[HSE06] Tl2ErBr5 in C2/c, No. 15 (remark: 4f levels left out): calculated energy gap = 4.1 eV
[r2SCAN] HfNiRuZn in Pmmm: absolute value of eQV_zz/h at the nickel nucleus = 12.8 MHz, highest zero-field quadrupole resonance frequency of the Ni nuclei = 7.10 MHz, EFG V_zz (Ru) = -9.47 ×10²¹ V/m², η of the EFG at Ru = 0.40, absolute value of eQV_zz/h at the ruthenium nucleus = 105 MHz, highest zero-field quadrupole resonance frequency of the Ru nuclei = 30.7 MHz
[HSE06] Sr6GeO8 in Fm-3m, No. 225: calculated energy gap = 3.2 eV
[r2SCAN] Zn3Ga8 in Pm-3m, No. 221: DOS at the Fermi level = 0.30 per eV per atom
[r2SCAN] RaTi(AsO4)2 in C2/m, No. 12: electron band mass = 1.70 m0
[r²SCAN+rVV10] Cs2ZrCl6 in Fm-3m, No. 225: hydrostatic pressure coefficient of the energy gap = -48.7 meV/GPa, calculated band gap volume deformation potential = 0.76 eV, calculated hydrostatic deformation potential of the lowest direct gap (dE/d ln V) = 0.71 eV, inverse volume compressibility = 15.6 GPa
[r²SCAN+rVV10 shifted to the HSE06 gap] BiCuSe2 in Pnma, No. 62: refractive index n_a at 589 nm = 4.99, b-axis refractive index at 589 nm = 4.74, real part of the refractive index for E ∥ c at 589 nm = 4.38
[r2SCAN] WMo2NiB3 in Cmcm, No. 63: EFG V_zz (Ni) = -2.65 ×10²¹ V/m², η of the EFG at Ni = 0.89, absolute value of eQV_zz/h at the nickel nucleus = 10.4 MHz, highest zero-field quadrupole resonance frequency of the Ni nuclei = 5.84 MHz